DFT results

Formula  Symmetry  Case  Method  Result
TiAlN2  I4_1/amd, No. 141  interstitial H (H_{i}) diffusion, highest TS for 2D diffusion in the (001) plane, H coordination: 1 N + 2 Ti  r²SCAN  shortest H-N distance 1.34 Å; shortest H-Ti distance 1.69 Å; distance of H from the nearest ideal N site 1.20 Å; length of H's hop 0.88 Å
MoN  Pnma, No. 62  H_{i} center, alternative low-energy site, H coordinated by 1 N, 1.08 Å from the nearest ideal N position  r²SCAN  shortest H-N distance 1.06 Å